With EAM (force field), we obtain for AuMoTi₂ (Fm3̄m, No. 225) a lowest optical phonon at the zone centre (negative if imaginary) of 128.8 cm⁻¹.
With PET-MAD-S 1.6 (machine-learned potential), we obtain for Al₉CuMo₂ (P312, No. 149) a lowest optical phonon at the zone centre (negative if imaginary) of 126.3 cm⁻¹.
With PET-MAD-S 1.6 (machine-learned potential), we obtain for SnZnCu₂Se₃Te (Cm, No. 8) a lowest optical phonon at the zone centre (negative if imaginary) of 59.16 cm⁻¹.
With r²SCAN, we obtain for GaAgGeSe₄ (I4̄, No. 82) a lowest optical phonon at the zone centre (negative if imaginary) of 48.52 cm⁻¹, a mean electronic relative permittivity of 7.551 and a long-wavelength refractive index (mean over directions) of 2.748.
With SevenNet-l3i5 (machine-learned potential), we obtain for MoP (Cmcm, No. 63) (same cell size and shape as CrP) a lowest optical phonon at the zone centre (negative if imaginary) of 93.30 cm⁻¹.
With PBEsol, we obtain for LaHf2Cd3In6 (C2/m) (on the lattice of LaHf2Zn3In6) a lowest optical phonon at the zone centre (negative if imaginary) of 67.11 cm⁻¹.
With PET-MAD-S 1.6+D3(BJ) (machine-learned potential), we obtain for BiAgLi₂Cl₆ (R3, No. 146) a lowest optical phonon at the zone centre (negative if imaginary) of 59.21 cm⁻¹.
With r²SCAN, we obtain for Li2Mg2AlGaO6 (C2) a lowest optical phonon at the zone centre (negative if imaginary) of 193.2 cm⁻¹.
With HSE06, we obtain for L12 Ni₃Pt (Pm3̄m, No. 221) a lowest optical phonon at the zone centre (negative if imaginary) of 145.6 cm⁻¹.
Calculations on SnSi7 (Cm) (+1.6% biaxial strain in the (001) plane) with PET-OMat-S (machine-learned potential) yield a lowest optical phonon at the zone centre (negative if imaginary) of 75.25 cm⁻¹.
With PBEsol, we obtain for orthorhombic GaLaO₃ (under biaxial strain of -0.75% in the (001) plane) a lowest optical phonon at the zone centre (negative if imaginary) of 67.77 cm⁻¹, a mean electronic relative permittivity of 5.079 and a long-wavelength refractive index (mean over directions) of 2.254.
With PET-OMAD-S (machine-learned potential), we obtain for CuPtBa₂Sb₂ (P6̄m2, No. 187) a lowest optical phonon at the zone centre (negative if imaginary) of 38.84 cm⁻¹.
Calculations on Cd₃Mg₂S₃Te₂ (R3m, No. 160) (uniaxial strain ∥ [112̄0]: +0.8%) with PBEsol yield a lowest optical phonon at the zone centre (negative if imaginary) of 23.39 cm⁻¹.
With PBEsol, we obtain for Sc₂HgSe₄ (P4̄2m, No. 111) (same cell size and shape as HgGa₂Se₄) a lowest optical phonon at the zone centre (negative if imaginary) of 16.36 cm⁻¹.
Calculations on Ba₂NF (R3̄m, No. 166) (under biaxial strain of +1.6% in the (0001) plane) with PBEsol yield a lowest optical phonon at the zone centre (negative if imaginary) of -35.72 cm⁻¹.
With PBEsol, we obtain for AlGa₃N₄ (I4̄2m, No. 121) (uniaxial strain ∥ [001]: -1.5%) a lowest optical phonon at the zone centre (negative if imaginary) of 203.7 cm⁻¹.